1. cubic CoScTe (F-43m, No. 216), at 600 K: r2SCAN cutoff frequency for 50% of the phonon heat transport in 100 nm grains 102 1/cm, cutoff frequency for 90% of the phonon heat transport in 100 nm grains 151 1/cm